Simulation summary

Task: estimate the DFT (r2SCAN) result for a chemically disordered alloy of BaSi₀.₈₇₅Ge₀.₁₂₅O₃ in P2₁2₁2₁.
Answer: V/N 16 A^3/atom

Task: estimate the DFT (r2SCAN) result for a chemically disordered alloy of CoRhMnAl in Fm-3m.
Answer: average sphere-integrated spin moment magnitude per Co atom 1.18 μB, average sphere-integrated spin moment magnitude per Rh atom 0.19 μB, average sphere-integrated spin moment magnitude per Mn atom 3.33 μB and average sphere-integrated spin moment magnitude per Al atom 0.08 μB

Q: What does hybrid DFT (HSE06) give for the Zr vacancy in Hf₃ZrO₈ in P1?
A: The ε(+1/0) − E_v is 1.19 eV, the E_c − ε(+1/0) is 4.59 eV, the ε(0/-1) − E_v is 1.60 eV, the E_c − ε(0/-1) is 4.18 eV, the ε(-1/-2) − E_v is 1.70 eV and the E_c − ε(-1/-2) is 4.08 eV.

Task: estimate the DFT (r2SCAN) result for the (10-11) surface of GaAl₂C in P6₃/mmc (top layer Al, then C).
Answer: work function 3.9 eV